First-principles data

Crystal & Symmetry & System & Theory & Remark & Result \\
\hline
a-InGaZnO4 (low density, 5.53 g/cc) & - & Zn atom (bonded to 4 O; 4.00 Å from the defect) at interstitial H (charge -1; as H on metal; nearest metals Zn at 1.6 Å, In at 2.0 Å, Zn at 3.2 Å, Zn at 3.3 Å and In at 3.7 Å) & r²SCAN & not checked against measurements; a learned potential made the glass; usually not the lowest form at this charge; without the cell's charged background, about 0.2 eV higher per unit of positive charge; with the core hole its sign may differ & initial-state Zn 1s binding-energy shift (relative to its element's mean in the defect-free film) 0.17 eV; initial-state Zn 1s binding-energy shift (relative to the same atom without the defect) -0.09 eV \\
Cu & Fm-3m & Pt on Cu's site at the 1/2⟨110⟩ 60° dislocation, Burgers vector 1/2⟨110⟩, line along ⟨110⟩, glide plane (111), one defect per 7.6 Å of line & GGA-PBEsol & - & distance from Pt to its nearest atom (in the bulk) 2.55 Å; Löwdin charge of Pt (in the bulk) -0.26 e \\
elemental tantalum & Im-3m & vacancy-assisted diffusion of substitutional Al on Ta sites, path: the lowest for long-range travel & RPBE & a rival form or path lies close; the same calculation in PBEsol missed its lab check & lowest principal value of the saddle's elastic dipole less the ground state's orientation average (positive if it expands the crystal) -2.7 eV; middle principal value of the saddle's elastic dipole less the ground state's orientation average (positive if it expands the crystal) 2.2 eV; highest principal value of the saddle's elastic dipole less the ground state's orientation average (positive if it expands the crystal) 2.5 eV \\
bare W(110) & - & reaction AlMe2(OiPr) → AlC4H10O* + CH3* (AlMe2(OiPr) = isopropoxodimethylaluminium) at a full inhibitor layer of (dimethylamino)trimethylsilane (bound by SiMe3(NMe2) → SiC5H14N* + ½ H2; 2.0 per nm²), less one molecule per cell,, 1.48 nm² cell, gas at 10 Pa & transition-state theory on rev-vdW-DF2//r2SCAN+rVV10 & not checked against measurements; from a constrained structure, not a true saddle; the product can fall back, so it assumes a further step that takes 1 s; with estimated vibrations & log10 of the net rate per site in s⁻¹, ignoring competing reactions (150 °C) 0.9; log10 of the net rate per site in s⁻¹, ignoring competing reactions (250 °C) 0.7; log10 of the net rate per site in s⁻¹, ignoring competing reactions (350 °C) 0.6 \\